{"compound": "NiSrSO6", "space_group": "P312", "method": "GGA-PBEsol", "electron effective mass m* [m_e]": 2.70}
{"compound": "Pt2SnSe6", "space_group": "C2/m", "system": "uniaxially strained by -0.5% along [010]", "method": "r2SCAN+D3(BJ)", "electron effective mass m* [m_e]": 0.42}
{"compound": "C6H6Se4", "space_group": "P2_1", "system": "at 1.5 GPa", "method": "rVV10", "electron effective mass m* [m_e]": 1.82}
{"compound": "C12H10Cl2ZnN2O4", "space_group": "P-1", "system": "same cell size and shape as C12H10Cl2HgN2O4", "method": "r²SCAN", "electron effective mass m* [m_e]": 5.49}
{"compound": "ordered Sn0.125Ge0.125Si0.75", "space_group": "I-4", "system": "(100) in-plane biaxial strain of -1.2%", "method": "HSE", "electron effective mass m* [m_e]": 0.26}
{"compound": "ordered Mg0.25Zn0.75Se0.75Te0.25", "space_group": "Amm2", "method": "r2SCAN-L", "electron effective mass m* [m_e]": 0.15}
{"compound": "Zn2HgMg3S6", "space_group": "P1", "system": "P1 ordering, 50% unlike pairs", "method": "r²SCAN", "electron effective mass m* [m_e]": 0.25}
{"compound": "Sc3GaAl3N7", "space_group": "R3m", "method": "r²SCAN", "electron effective mass m* [m_e]": 0.48}
{"compound": "ordered Sn0.5Ge0.5S0.5Te0.5", "space_group": "Pm", "system": "+3% strain along [010], no Poisson relaxation", "method": "GGA-PBEsol", "remark": "doubtful", "electron effective mass m* [m_e]": 0.24}
{"compound": "C13H10N4O5", "space_group": "C2", "system": "at 0.5 GPa", "method": "HISS", "remark": "doubtful: the k-points may have missed a band edge, or a crossing of bands", "electron effective mass m* [m_e]": 3.50}
{"compound": "Zn3PbSeTe3", "space_group": "Amm2", "method": "r²SCAN", "electron effective mass m* [m_e]": 0.23}
{"compound": "KScS2", "space_group": "C2", "method": "r²SCAN", "remark": "doubtful", "electron effective mass m* [m_e]": 2.80}